[HSE06] hexagonal BN, Al–B defect pair (AlB–BN), at the measured lattice, charge +3, spin 1/2, about Cs symmetry, nucleus: B with 2 N at 1.40 to 1.43 Å, 3.01 Å from the atom with the most spin, mean of 2 alike: e²qQ/h for ¹¹B = -3.57 MHz, EFG asymmetry parameter η = 0.58, atomic spin population (Voronoi partitioning) = 0.042 electrons, PAW-sphere s spin population of the atom = -0.001 electrons, Np↑ − Np↓ in the atom's PAW sphere = 0.003 electrons